We ran HSE on the (10-10) surface of Au3Bi5Sb (space group P31m) (11.7 Å film) and found that its theoretical electronic band gap is 0.0 eV.